{"compound": "ordered SrBr₀.₂₅Cl₁.₇₅", "space_group": "P4̄3m", "method": "LDA", "remark": "doubtful: it includes the strain energy of another functional's geometry", "energy of mixing ΔE_mix (reference states: SrCl₂ and SrBr₂, both in space group Fm3̄m) [meV atom⁻¹]": 7.624}
{"compound": "SrBrCl", "space_group": "F4̄3m", "method": "LDA", "energy of mixing ΔE_mix (reference states: SrCl₂ and SrBr₂, both in space group Fm3̄m) [meV atom⁻¹]": 17.44}